Calculations on a vacuum-separated Hf₀.₅Zr₀.₅O₂ (110) slab containing 12 cation planes and constructed from the tetragonal structure (space group P42/nmc) (pristine surface, alternating planes of hafnium and zirconium, indexed using lattice parameters 3.6, 3.6 and 5.2 Å) with r2SCAN+rVV10 (remark: not checked against measurements; it may have no barrier to the lower form; only metastable; the k-mesh can miss a band edge) yield an ionisation potential averaged over the two faces of 7.41 eV and a mean electron affinity of the two faces of 3.37 eV.